{"formula": "BiGaO3", "sg": "Pcca", "case": "(010) surface", "xc": "DFT-r2SCAN", "surface energy [J/m²]": 0.59}
{"formula": "dibismuth tetroxide", "sg": "C2/c", "xc": "G0W0 with spin-orbit coupling", "calculated band gap [eV]": 2.52, "experiment": "optical gap 2.0 eV (monoclinic, powder, UV-Vis diffuse reflectance)"}
{"formula": "MgInN", "sg": "Imma", "xc": "PET-MAD, harmonic, on a structure that the potential relaxed and DFT didn't", "lowest optical phonon at Γ (negative if imaginary) by a learned potential [cm⁻¹]": 30, "highest phonon at Γ without the LO shift by a learned potential [cm⁻¹]": 650, "lowest phonon among the waves that double the cell (negative if imaginary) by a learned potential [cm⁻¹]": 19, "most imaginary phonon (negative, or 0 if there is none) by a learned potential [cm⁻¹]": 0, "top of the phonon spectrum by a learned potential [cm⁻¹]": 651, "mean phonon frequency by a learned potential [cm⁻¹]": 292}
{"formula": "HfTaFe6", "sg": "P-6m2", "xc": "DFT-r2SCAN", "bulk modulus [GPa]": 178}